(110) SrHg3Ti4O12 surface (Im-3) by r2SCAN -> surface energy 1.04 J/m²
TiPoTe (P3m1) by r²SCAN+rVV10 -> formation energy -0.69 eV per atom
rubidium niobate (Fd-3m) by r2SCAN -> formation energy -2.69 eV per atom
K3Cu3SeS2 (Cmcm) by r²SCAN+rVV10 -> density 3.80 g/cm³, energy above competing phases 20 meV/atom, cohesive energy 3.50 eV/atom
CaYCu2O4 (I4/mmm) by r2SCAN -> magnetic moment 0.00 μB per atom
Sn3TeSe2 (P2_1/c) by r²SCAN+rVV10 -> magnetic moment 0.00 μB per atom
SrCuTeF (P4/nmm) by r2SCAN -> density 5.98 g/cm³, energy above competing phases 11 meV/atom, cohesive energy 4.33 eV/atom
barium hexafluoropalladate (R-3m) by HSE06 -> calculated band gap 4.30 eV
Ag4Ni3O8 (C2/m) by r²SCAN+U+rVV10 -> volume 11.4 Å³ per atom
(001) CdSc2O4 surface (Pnma) by r2SCAN -> ionization energy 6.35 eV
Sn(TeO3)2 (P21/c) by r²SCAN+rVV10 -> formation energy -1.39 eV per atom
CsTaI6 (C2/c) by HSE06 -> calculated least direct gap 1.65 eV, calculated band gap with spin-orbit coupling 1.27 eV